Simulation summary

At the ωB97X-D3(BJ) level, gaseous N(OH) (name: hydroxonitrogen) shows a net atomic charge of nitrogen in the Hirshfeld scheme of -0.09 e, a Hirshfeld charge on the OH ligand of 0.09 e, a net Hirshfeld spin population at the N site of 1.63 and a Hirshfeld spin population on the hydroxo ligand of 0.37. According to ωB97X-D3(BJ), gaseous NI2 (name: nitrogen diiodide) has a net atomic charge of nitrogen in the Hirshfeld scheme of -0.20 e, a Hirshfeld charge q(I) per atom of 0.10 e, a net Hirshfeld spin population at the N site of 0.73 and an integrated spin density on each I atom (Hirshfeld partitioning) of 0.14. At the ωB97X-D3(BJ) level, gaseous NCl2⁺ (singlet, cation of: nitrogen dichloride) shows a net atomic charge of nitrogen in the Hirshfeld scheme of 0.11 e and a Hirshfeld charge q(Cl) per atom of 0.44 e. At the ωB97X-D3(BJ) level, gaseous PhCN (name: benzonitrile) shows a net atomic charge of nitrogen in the Hirshfeld scheme of -0.24 e, a lowest Hirshfeld charge on any C atom not bonded to H of 0.01 e, a highest Hirshfeld atomic charge of any C without C–H bonds of 0.08 e, a lowest net charge of one CH group from Hirshfeld population analysis of 0.02 e and a highest q_Hirshfeld among the CH groups of 0.04 e.